Simulation summary

TaNb₂Si₂ [P4/mbm, #127], (1 0 0) surface, slab thickness = 6.7 Å by DFT-PBEsol → N(E) within ~0.2 eV of E_F 0.991 states/eV per atom
Sr₃Zn₂Sn₄, slab cut parallel to the (110) plane, ~9 Å thick, indexed on the ordered crystal's axes by DFT (LDA) → N(E) within ~0.2 eV of E_F 0.512 states/eV per atom
SrPdAl₃, slab cut parallel to the (100) plane, ca. 13 Å thick by hybrid DFT (HSE06) (remark: doubtful) → N(E) within ~0.2 eV of E_F 0.408 states/eV per atom
MoRu₇ [P-6m2, #187] by MVS → N(E) within ~0.2 eV of E_F 0.888 states/eV per atom
NiCo₂Ge₂ [P-6m2, #187] by hybrid DFT (HSE06) (remark: not the ground state) → N(E) within ~0.2 eV of E_F 0.257 states/eV per atom, spin polarisation near the Fermi level -5.87 %, maximum site-projected spin moment 1.696 μB
Zr3Se2 [I4/mmm], (100) surface, 5.5 Å film by hybrid DFT (HSE06) (remark: doubtful) → N(E) within ~0.2 eV of E_F 0.491 states/eV per atom
LaRuFeP₂ [I-4m2, #119], (1 0 0) surface, slab thickness = 7.8 Å by hybrid DFT (HSE06) → N(E) within ~0.2 eV of E_F 0.414 states/eV per atom
CsCl-type neptunium monotelluride, (1 1 0) surface, slab thickness = 15.7 Å by DFT-PBEsol → N(E) within ~0.2 eV of E_F 3.359 states/eV per atom, spin polarisation near the Fermi level 92.61 %, maximum site-projected spin moment 4.164 μB
YNi₂Cu₄ [I4/mmm, #139], (1 0 1) surface, slab thickness = 11.3 Å by hybrid DFT (HSE06) → N(E) within ~0.2 eV of E_F 0.366 states/eV per atom
Mg₂La₃In₄ [C2/m, #12], (1 1 0) surface, slab thickness = 9.0 Å by r²SCAN+SOC → N(E) within ~0.2 eV of E_F 0.571 states/eV per atom
Cu3Au-type TiIr₃, (3 1 1) surface, slab thickness = 3.5 Å by hybrid DFT (HSE06) → N(E) within ~0.2 eV of E_F 0.694 states/eV per atom
TaSi [P2₁3, #198], (0 0 1) surface, slab thickness = 10.0 Å by WC → N(E) within ~0.2 eV of E_F 0.453 states/eV per atom